Formula, Symmetry, Case, Method, Remark, Result
monoclinic TaIrO₄, C2/m, -, HISS+SOC, -, calculated smallest direct gap 3.928 eV
monoclinic Ir₇Rh₃(1 0 0) slab, C2/m, 13.5 Å film, PBEsol, -, calculated band gap 0.00 eV
trigonal AuPd₂InSn₂, P-3m1, -, r2SCAN, -, volume 20.2 Å³/atom
tetragonal LaCuIrGe₂, I-4m2, "Rh incorporated on the Ir sublattice (Rh(Ir)), 1 in 5", AM05, -, density of states within about 0.4 eV of the Fermi level 0.651 states/eV per atom
orthorhombic AcBr₂I, Cmcm, -, PBEsol, -, calculated band gap 2.71 eV
tetragonal HfGeO₄(1 0 0) slab, P-42₁m, 4.6 Å film, rSCAN, -, ionization potential 8.15 eV
orthorhombic Sc₂SbSe(1 0 0) slab, Pnma, 13.5 Å film, HSE06, doubtful: it includes the strain energy of another functional's geometry, surface energy 1.20 J/m2
tetragonal PdZn₃, I4/mmm, "neutral missing Pd atom (v(Pd)), 36-atom cell, Zn-rich", PBEsol, -, formation energy 0.67 eV